First-principles data

formula & space group & system & functional & result \\
\hline
(001) CaHf2Rh3 surface & P4/mmm & top layer a half-occupied layer of Ca, then Rh & DFT (r2SCAN) & vertical relaxation of surface calcium (negative towards the centre of the slab) -0.28 angstrom \\
(0001) PtCuSn2 surface & P-3m1 & top layer a half-occupied layer of Cu, then Sn & DFT (r2SCAN) & vertical relaxation of surface copper (negative towards the centre of the slab) -0.20 angstrom \\
(111) Heusler Co2ZnGe surface & - & top layer a half-occupied layer of Zn, then Co & DFT (r2SCAN) & vertical relaxation of surface zinc (negative towards the centre of the slab) 0.05 angstrom \\
(102) YCuAs2 surface & P4/nmm & top layer CuAs, then Y & DFT (r2SCAN) & vertical relaxation of surface copper (negative towards the centre of the slab) -0.36 angstrom; vertical relaxation of surface arsenic (negative towards the centre of the slab) 0.02 angstrom \\
(110) HfV2 surface & I4122 & top layer a half-occupied layer of Hf, then 2 V & DFT (r2SCAN) & vertical relaxation of surface hafnium (negative towards the centre of the slab) -0.29 angstrom \\
(10-110) SnSb2Te4 surface & R-3m & top layer Te, then Sb & r2SCAN+rVV10 & vertical relaxation of surface tellurium (negative towards the centre of the slab) -0.11 angstrom \\
(111) Mn7Pd9 surface & I4/mmm & top layer Mn7Pd9, then Mn7Pd9 & DFT (r2SCAN) & vertical relaxation of surface palladium (negative towards the centre of the slab) -0.05 angstrom \\
Mg3HgSe4 & Pmn21 & (110) surface, ending in HgSe over MgSe & r2SCAN+rVV10 & vertical relaxation of surface selenium (negative towards the centre of the slab) 0.11 angstrom; vertical relaxation of surface mercury (negative towards the centre of the slab) -0.54 angstrom \\
Cu2V2O7 & P-1 & (010) surface, ending in O over O and Cu2O & DFT (r2SCAN) & vertical relaxation of surface oxygen (negative towards the centre of the slab) -0.08 angstrom \\
(010) CaPtGe2 surface & Cmcm & top layer a half-occupied layer of Ca, then Ge & DFT (r2SCAN) & vertical relaxation of surface calcium (negative towards the centre of the slab) -0.30 angstrom \\
Ag3SeF2 & Immm & (010) surface, ending in Ag3SeF2 over Ag3SeF2 & DFT (r2SCAN) & vertical relaxation of surface selenium (negative towards the centre of the slab) -0.02 angstrom; vertical relaxation of surface fluorine (negative towards the centre of the slab) 0.21 angstrom \\
Mg3BN3 (magnesium boronitride) & P4/mmm & (211) surface plane, top layer a half-occupied layer of Mg, then Mg and N & DFT (r2SCAN) & vertical relaxation of surface magnesium (negative towards the centre of the slab) -0.19 angstrom \\
(0001) D019 WCo3 surface & - & top layer WCo3, then WCo3 & DFT (r2SCAN) & vertical relaxation of surface tungsten (negative towards the centre of the slab) -0.14 angstrom; vertical relaxation of surface cobalt (negative towards the centre of the slab) -0.01 angstrom \\
(0001) Ba3SrTa2O9 surface & P-3m1 & top layer a half-occupied layer of Sr, then Ba & DFT (r2SCAN) & vertical relaxation of surface strontium (negative towards the centre of the slab) -0.15 angstrom \\
(111) antiperovskite Fe3RhN surface & Pm-3m & top layer a half-occupied layer of N, then Fe3Rh & DFT (r2SCAN) & vertical relaxation of surface nitrogen (negative towards the centre of the slab) -0.02 angstrom \\
(111) Ca2GaNbO6 surface & C2/m & top layer 2 O, then O & DFT (r2SCAN) & vertical relaxation of surface oxygen (negative towards the centre of the slab) -0.15 angstrom \\